## AgTa3Se6 (space group Cmc21)
r2SCAN results
compression modulus: 52 GPa

## Ba3O32P8PdV4 (space group P1)
r2SCAN+U results
compression modulus: 59 GPa

## Al2Mg3O6 (space group R-3m)
r2SCAN results
compression modulus: 111 GPa

## Co2NiPt3 (space group C2/m)
r2SCAN results
compression modulus: 215 GPa

## As4CsIr4LaRu4Si4Sr2 (space group P4/mmm)
r2SCAN results
compression modulus: 85 GPa

## Ba2P2S6 (space group P2_1/c)
r2SCAN results
compression modulus: 26 GPa

## ordered Hf0.5ZrTi0.5Fe3Al (space group P3m1)
r2SCAN results
compression modulus: 135 GPa

## BiNaO5Si (space group P-1)
r2SCAN results
compression modulus: 89 GPa

## tellurantimony (Sb2Te3)
r2SCAN+rVV10 results
compression modulus: 31 GPa
measured: bulk modulus 44.8 GPa (single crystal)

## O3PtSr (space group Pnma)
r2SCAN results
compression modulus: 127 GPa

## Ca3IrN (space group Pnma)
r2SCAN results
compression modulus: 69 GPa

## AgMgZnAlTe4 (space group Pc)
r2SCAN+rVV10 results
compression modulus: 47 GPa

## Nb12NiSi5 (space group I422)
r2SCAN results
compression modulus: 202 GPa

## Be8PoTe9Zn2 (space group Pm)
r2SCAN+rVV10 results
compression modulus: 58 GPa

## NiRu8Sb8Zn7 (space group Fm-3m)
r2SCAN+rVV10 results
compression modulus: 136 GPa

## SiB6CP6 (space group R3m)
r2SCAN+rVV10 results
compression modulus: 178 GPa

## NiPdGe (space group P4/nmm)
r2SCAN results
compression modulus: 177 GPa

## AmF2 (space group Pnma)
r2SCAN results
compression modulus: 76 GPa

## AlCo2Ta (space group P4/mmm)
r2SCAN results
compression modulus: 202 GPa

## BaSSbY (space group P4/nmm)
r2SCAN+rVV10 results
compression modulus: 54 GPa

## PdY2 (space group I4/mcm)
r2SCAN results
compression modulus: 67 GPa

## MnO16Ti7 (space group P-1)
r2SCAN results
compression modulus: 232 GPa

## ordered In0.5GaAl0.5O3 (space group C2/c)
r2SCAN results
compression modulus: 182 GPa

## InLa3N2 (space group P6_3/mmc)
r2SCAN results
compression modulus: 74 GPa